{"compound": "an O vacancy near the interface of amorphous Al2O3 on β-Ga2O3(-201)", "system": "5.0 Å into the amorphous Al2O3 from interface 1", "method": "TASK", "remark": "one site in one model; shallow levels aren't counted; a lower structure may be missing", "stable charge across the gap of β-Ga2O3 [e]": 2}
{"compound": "glassy InGaZnO4", "system": "O atom (bonded to 1 In, 1 Ga and 1 Zn; 3.55 Å from the defect) at an O vacancy holding one H (charge -1; as H on metal; the missing O was bonded to 2 In and 2 Zn; nearest metals Zn at 1.8 Å, Zn at 2.0 Å, In at 2.1 Å, In at 2.6 Å and Zn at 3.8 Å)", "method": "r²SCAN", "remark": "such values missed their lab check; a learned potential made the glass; it may ionize in a larger cell; metals trap two of the electrons, and in HSE06 such forms are almost never as stable as charge +1; the sign means little, as η is near 1", "quadrupole coupling C_Q of ¹⁷O [MHz]": -4.31, "field-gradient asymmetry η": 0.98}
{"compound": "grain boundary diffusion of Re in bcc Mo along the Σ5(310)[001] symmetric tilt boundary", "method": "r²SCAN", "remark": "this method missed its lab check", "migration barrier of the Re interstitial or interstitialcy (along [001]) [eV]": 0.78, "migration barrier of the Re interstitial or interstitialcy (along [1-30]) [eV]": 0.87}
{"compound": "vacuum-separated Hf0.5Zr0.5O2 (112) slab containing 8 cation planes and constructed from the tetragonal structure (space group P42/nmc)", "system": "indexing cell 3.6 × 3.6 × 5.2 Å, alternate-plane Hf/Zr order, adsorbate per face: 3 O as peroxide per 37 Å²", "method": "r2SCAN+rVV10", "remark": "not checked against measurements", "surface stress along the cell's 5.06 Å edge (positive if tensile) [N/m]": -1.22, "surface stress perpendicular to the cell's 5.06 Å edge (positive if tensile) [N/m]": 3.49, "magnitude of the shear surface stress along the cell's 5.06 Å edge [N/m]": 0.25}
{"compound": "polar orthorhombic (Pca21) ZrO2 with Gd on 12.5% of the cation sites and F on 6.25% of the anion sites", "system": "stress-free, one quasi-random Zr28Gd4O60F4 cell, uniform polarization reversal through the tetragonal structure", "method": "PBEsol", "remark": "not checked against measurements; the tetragonal structure is distorted", "switching barrier [meV per formula unit]": 43.0, "energy of the reversed state relative to the start, with the dopants left in place [meV per formula unit]": 19.4, "spontaneous polarization (half the charge switched along c) [μC/cm²]": 47.4}
{"compound": "β-Si3N4(0001) with NH2 at 6.0 × 10¹⁴ cm⁻² and NH at 6.0 × 10¹⁴ cm⁻²", "system": "reaction N-H* + B(OiPr)3 → N-B(OiPr)2* + iPrOH (first ligand exchange), simulation cell of area 1.50 nm²", "method": "r2SCAN+rVV10", "remark": "not checked against measurements", "adsorption energy before reaction (negative if bound) [eV]": -0.80, "reaction energy (from the separated reactants to the separated products) [eV]": -0.06, "reaction energy (from the separated reactants to the adsorbed products, before desorption) [eV]": -0.54, "desorption energy of the gaseous product [eV]": 0.48}
{"compound": "α-cristobalite SiO2(101) surface with 4.9 single silanol groups/nm²", "system": "reaction Y-O-H* + GaMe3 → Y-O-GaMe2* + CH4 (next cycle's ligand exchange; following O-H* + YCp3 → O-Y(C5H5)2* + CpH and then O-Y(C5H5)2* + H2O → O-Y(C5H5)(OH)* + CpH and then O-Y(C5H5)(OH)* + H2O → O-Y(OH)2* + CpH; the grafted Y is bonded to three O and one OH of the surface), simulation cell of area 1.63 nm²", "method": "r2SCAN+rVV10", "remark": "a surface group had already gained or lost an atom, unlike in the equation; the starting fragment isn't quite the equation's", "length of the new Ga-O bond in the product [Å]": 1.81}
{"compound": "an O vacancy with added H near the interface of amorphous ZrO2 on amorphous Al2O3", "system": "0.1 Å into the amorphous Al2O3 from interface 1", "method": "HSE06", "remark": "one site in one model; not checked against measurements", "binding energy (positive if bound) relative to a free H atom (charge -1 before and after) [eV]": 3.16, "binding energy (positive if bound) relative to a free H atom (Fermi level at the CBM of amorphous ZrO2) [eV]": 3.16}
{"compound": "bimolecular gas-phase abstraction step SiCl3 + MoCl4 → SiCl4 + MoCl3", "method": "r2SCAN-D4//ωB97X-D3(BJ)", "remark": "the same calculation in ωB97M-V missed its lab check on activation energies", "activation enthalpy at 298 K (from separated reactants, quartet path) [kJ/mol]": -2.6}
{"compound": "alpha-Al2O3", "space_group": "R-3c", "system": "C on O's site next to interstitial Cu, charge +1, spin 1, about C1 symmetry, nucleus: C with 1 Cu at 1.89 Å and 4 Al at 1.97 to 2.11 Å, part of the defect and with the most spin", "method": "r2SCAN on HSE06 geometries", "remark": "in a test radical the isotropic part was over 25% off the all-electron value", "isotropic ¹³C hyperfine coupling a [MHz]": 56.6, "axial ¹³C hyperfine coupling b (A∥ = a + 2b) [MHz]": 25.4}
{"compound": "amorphous HfO2 film with TiN(001) top and bottom electrodes", "system": "Hf atom (bonded to 4 O at 1.91 to 2.59 Å and 1 N at 2.03 Å; 1.9 Å from the defect's centre; 3.4 Å into the amorphous HfO2 from the electrode's outer plane) at an O vacancy (2.2 Å into the amorphous HfO2 from the electrode's outer plane) in a stack", "method": "r2SCAN ΔSCF", "remark": "atoms' shifts narrowly missed their lab check; one small model of the interface; the stack has a lower, rebuilt form; includes a wider rearrangement of the stack; atoms move off their sites; a final state screened by an electron from the metal, up to 1 eV under the poorly screened one; the oxide's binding energies are probably too high", "difference of the Hf 4f binding energy from that of gaseous HfF4 (the solid's counted from the Fermi level, and the gas's from the vacuum level) [eV]": -8.53}
{"compound": "WC", "space_group": "P-6m2, hexagonal", "system": "Zn at the C position (Zn_{C}), element-rich limits at μi = μi(pure element) or where a vacancy formation energy reaches zero, other compounds neglected", "method": "PBEsol on r2SCAN geometries", "remark": "not checked against measurements", "solution energy (W-rich, Zn from bulk Zn) [eV]": 6.23, "solution energy (C-rich, Zn from bulk Zn) [eV]": 6.72}